{"formula": "substitutional fluorine on the sulfur sublattice of an unsupported 2H-WS2 monolayer at 4% tensile biaxial strain", "xc": "rev-vdW-DF2", "favored charge state with the Fermi energy at the gap centre [e]": 0.00}
{"formula": "MgZn7Se8", "sg": "F-43m", "case": "substitutional Mo on the Mg site (Mo_Mg), an ordered alloy, with the pure elements as reservoirs", "xc": "hybrid DFT (HSE06)", "remark": "a hybrid suits this metal reservoir poorly; not checked against measurements", "preferred defect charge q with the electron chemical potential at mid-gap [e]": 1, "charge-state +2 formation energy (EF at the VB maximum) [eV]": 1.73, "charge-state +1 formation energy (EF at the VB maximum) [eV]": 2.68}